Within PBEsol, the lanthanum gallium oxide La2GaO2 (I4/mmm, No. 139) is found to have a density of states within about 0.2 eV of the Fermi energy of 0.951 states/eV per atom.
Within r2SCAN, the strontium platinum iodide Sr2PtI (P21/m, No. 11) is found to have a density of states within about 0.2 eV of the Fermi energy of 0.398 states/eV per atom.